Calculated properties

r2SCAN+rVV10 predicts that Sr8NiZn2 [C2/m] has a resistivity–mean free path product along the worst axis of 44.8 ×10⁻¹⁶ Ω m² and a degree of spin polarization of the current of -29 %.
r²SCAN predicts that CrMnGaC [P63mc] has a resistivity–mean free path product along the worst axis of 118 ×10⁻¹⁶ Ω m².
r²SCAN gives Zr12AgZn3 [P4/mmm] a resistivity–mean free path product along the worst axis of 25.4 ×10⁻¹⁶ Ω m².
r²SCAN predicts that CaNi4Si2 [P42/mnm] has a resistivity–mean free path product along the worst axis of 25.9 ×10⁻¹⁶ Ω m².
r²SCAN gives Au7In3 [P-1] a resistivity–mean free path product along the worst axis of 13.6 ×10⁻¹⁶ Ω m².
r²SCAN predicts that Li2ScHfPd2In2 [P-4m2] has a resistivity–mean free path product along the worst axis of 27.6 ×10⁻¹⁶ Ω m².
r²SCAN gives CaCoIrGe2 [I-4m2] a resistivity–mean free path product along the worst axis of 23.5 ×10⁻¹⁶ Ω m².
r²SCAN gives MnFe2Pd9 [P4/mmm] a resistivity–mean free path product along the worst axis of 14.0 ×10⁻¹⁶ Ω m² and a degree of spin polarization of the current of 46 %.